First-principles data

Within r2SCAN+rVV10, Sr2La2MgTi3O12 (space group P1) is found to have a modulus of rigidity of 89 GPa and a Young's modulus of elasticity of 228 GPa.